* GdAuO3(101) surface (space group Pbcm): r²SCAN surface energy σ 1.07 J/m^2
* BaIr2Si2 (space group P21/c), (001) surface: r²SCAN surface energy σ 1.29 J/m^2
* Li2CdCl4 (space group P4122): HSE computed E_gap 5.51 eV
* TaSi2P4 (space group R3m): r²SCAN+D4 (remark: the magnetic order is undecided) largest atomic magnetic moment 0.15 μ_B, net magnetization 0.03 T, magnitude of the spin polarization at the Fermi level 21 %, energetic preference for ferromagnetism over the lowest-lying alternative ordering 3.6 meV per magnetic atom
* Ta(AsO3)(TeO3) (space group P21): r²SCAN+rVV10 shear modulus 31 GPa, Young's modulus of elasticity 74 GPa
* RbPrSe4 (space group P4/nbm): HSE (remark: 4f levels left out) computed E_gap 1.36 eV
* ScAlSe3 (space group R3m): r²SCAN+rVV10 bulk modulus B 39 GPa
* Mg4P6N12Te(411) surface (space group I-43m): r²SCAN (remark: may be polar) surface energy σ 2.09 J/m^2